With r²SCAN ΔSCF on HSE06 geometries, we obtain for an O atom (bonded to 2 Al at 1.69 to 1.74 Å with an angle of 143°; 1.6 Å into the amorphous Al2O3 from the interface) in a stack of Al2O3 on indium-terminated (001) InAs (remark: atoms' shifts narrowly missed their lab check; one small model of the interface) a core-level O 1s binding-energy shift (relative to the mean line inside the amorphous Al2O3) of -1.45 eV. With rev-vdW-DF2//r²SCAN+rVV10, we obtain for the reaction O(surface) + 2 HF(g) → 2 F(surface) + H2O(g) on rearranged F-bearing amorphous SiO2 surface in which 2.8 O atoms per nm² have each been replaced by 2 F (surface area of 1.45 nm² per cell) (remark: not checked against measurements; one patch of a glass that a learned potential made) a mean reaction energy (from zero up to this coverage) of -0.98 eV and a mean reaction energy (from 2.1 per nm² up to this coverage) of -0.84 eV. Calculations on a V_O centre in the near-interface region of the SiO2/4H-SiC(11-20) system (2.0 Å from interface 1 in a-SiO2, coordinated by 2 Si) with HSE06 hybrid DFT (remark: one site in one model; shallow levels aren't counted; the defect moves or rebonds away from this site; a nearby site is lower; a lower state of another sort isn't counted) yield a stable charge with the Fermi level at the VBM of 4H-SiC of 2 e and a stable charge with the Fermi level at the CBM of 4H-SiC of -2 e. With r²SCAN+rVV10, we obtain for the removal of one surface atom as AlF3(g) on AlN(10-10), with one OH on each top Al and one H on each top N, after replacing 6.5 OH per nm² by F (surface area of 0.93 nm² per cell) (remark: not checked against measurements; an upper bound; the starting surface has a lower form) a removal energy (at the easiest site found, with any ligands taken from the surface) of 7.87 eV. Calculations on the ionizing collision of an electron with a free MoO2Cl2(OH2) molecule producing MoO2Cl(OH2) + Cl⁺ + 2e with ωB97M-V//ωB97X-D3(BJ) (remark: not checked against measurements) yield a thermochemical threshold energy at 0 K of 16.40 eV. Calculations on NH2NH* dissociation into NH2* and NH* on Mo(110) with optB88-vdW//rev-vdW-DF2 (remark: the same calculation in rev-vdW-DF2 missed its lab check) yield an activation barrier from the adsorbed reactant of 0.41 eV. Calculations on N_O near the a-HfO2/a-In3GaZn2O8 interface (6.4 Å into the a-In3GaZn2O8 from interface 1) with TASK (remark: one site in one model; a metastable level in HSE06; the glass itself may hold the carrier; includes a wider rearrangement of the stack; the same calculation in HSE06 missed its lab check) yield a transition level above valence band of amorphous In3GaZn2O8 (+2/+1) of 1.44 eV and a transition level above valence band of amorphous In3GaZn2O8 (+1/0) of 0.04 eV. With r²SCAN+rVV10, we obtain for the etch step *NbO + *Cl → NbOCl(g) (the Nb is an adatom, and takes Cl from the terrace) on Nb(110) with 3.3×10¹⁴ cm⁻² Cl adsorbed on the terrace (surface area of 1.23 nm² per cell) (remark: not checked against measurements; the open-shell product is less sure) a reaction energy (to the separated products) of 5.81 eV, a desorption energy of the gaseous product of 5.53 eV and a desorption energy of the gaseous product (from its lowest adsorbed form found) of 5.91 eV. Calculations on an additional copper atom in the amorphous Zn2SiO4 matrix (charge state +1, averaged over cells) with r2SCAN meta-GGA (remark: not checked against measurements; a learned potential made the glass) yield a barrier to migrate 10 Å from its lowest site of 1.42 eV. Calculations on the third transition state for Y–O bond cleavage in YCl2(H2O)-OY(OH)2(H2O) (Y2O3 cluster model) by HF in water (3 further explicit waters, etchant at 1 mol/L, a path on which the metal first binds the new group; at this point: Y-O breaks) with B3LYP-D4/C-PCM yield a Y-O distance (bond to the leaving group) of 3.295 Å and a magnitude of the imaginary frequency of 80 cm-1. With r2SCAN meta-GGA, we obtain for cubic CdAu3 [Pm-3m] (structure optimized with r2SCAN) a ballistic conductance per area (across the (001) plane) of 0.835 ×10¹⁵ S/m², a ballistic conductance per area (across the (110) plane) of 0.876 ×10¹⁵ S/m² and a ballistic conductance per area (across the (111) plane) of 0.849 ×10¹⁵ S/m². With HSE06 + a hydrogenic model with r²SCAN's band mass, we obtain for a Si interstitial defect in hexagonal CdSe (remark: a lower state may be missing; spin-orbit coupling matters here, and is left out; this method missed its lab check) a transition level above valence band (+2/+1) of 1.52 eV and a transition level below conduction band (+2/+1) of 0.07 eV.